First-principles data

Task: estimate the r²SCAN+D3(BJ)+SOC result for orthorhombic In₃SbTe₂ (Immm) (remark: doubtful: it includes the strain energy of another functional's geometry).
Answer: ΔH_f -0.31 eV/atom

Task: estimate the vdW-DF2 result for trigonal Mo₂Al intermetallic (P3̄m1).
Answer: ΔH_f -0.16 eV/atom

Q: What does DFT-r2SCAN give for monoclinic ordered Si₂.₅Ge₀.₅P₄ (Cc)?
A: The ΔH_f is -0.01 eV/atom.

Task: estimate the DFT-r2SCAN result for trigonal GaB₂As₂Sb (P3m1).
Answer: ΔH_f 0.05 eV/atom

Q: What does SevenNet-l3i5 (machine-learned potential) give for orthorhombic NbV₂C (niobium vanadium carbide) (Cmcm)?
A: The ΔH_f is -0.24 eV/atom.

Q: What does DFT-PBEsol give for SrNbO3 (Imma)?
A: The ΔH_f is -2.93 eV/atom.

Task: estimate the DFT-PBEsol result for La2Cu2GeSn (P-6m2).
Answer: ΔH_f -0.62 eV/atom

Task: estimate the r²SCAN+rVV10 result for Ge3Te (P4/mmm).
Answer: ΔH_f 0.26 eV/atom

Q: What does DFT (LDA) give for trigonal ZrNb₂Si₂C₅ (P3m1) (remark: doubtful: it includes the strain energy of another functional's geometry)?
A: The ΔH_f is 0.05 eV/atom.

Q: What does AM05 give for orthorhombic Sr₂Au intermetallic (Cmce) (remark: doubtful: it relaxed to a cell whose proportions differ from the given one's by over 8%)?
A: The ΔH_f is -0.38 eV/atom.

Task: estimate the DFT-PBEsol result for orthorhombic RbC₂N₂I₃ (Pmmn).
Answer: ΔH_f -0.06 eV/atom

Task: estimate the SCAN+rVV10 result for orthorhombic In₃Ga₂AsBi₄ (Imm2) (remark: doubtful: it includes the strain energy of another functional's geometry).
Answer: ΔH_f -0.05 eV/atom